With r2SCAN meta-GGA, we obtain for RbY12Ge10Te2 in Cmmm an enthalpy of formation of -1.03 eV/atom. With HSE06 hybrid DFT, we obtain for LaVO4 in I41/a an enthalpy of formation of -3.12 eV/atom. With r2SCAN meta-GGA, we obtain for Hf5In2B8 in P-6m2 an enthalpy of formation of -0.89 eV/atom. Calculations on ZrTaN in P4/nmm with r2SCAN meta-GGA yield an enthalpy of formation of -1.27 eV/atom. Calculations on BiCdZnO2(PO4) in Pnma with DFT (PBEsol) yield an enthalpy of formation of -1.72 eV/atom. With r2SCAN meta-GGA, we obtain for Zr4Tl2C2N in R-3m an enthalpy of formation of -0.95 eV/atom. With r2SCAN meta-GGA, we obtain for Mg3Zn7F20 in Cmmm an enthalpy of formation of -2.96 eV/atom. With r2SCAN meta-GGA, we obtain for Na2CuAl3Si3 in Imm2 an enthalpy of formation of -0.09 eV/atom.